First-principles data

crystal & symmetry & case & method & remark & lowest principal elastic dipole moment at charge 0 (positive sign: defect expands the lattice) [eV] & second-largest principal component of the elastic dipole tensor for charge state 0 (positive if the defect expands the lattice) [eV] & largest principal value of the elastic dipole tensor in charge state 0 (positive for lattice expansion) [eV] \\
\hline
ZnTe & F-43m & interstitial H next to interstitial H, in its lowest form at each charge & DD-r²SCAN & not checked against measurements & 1.8 & 2.1 & 2.1 \\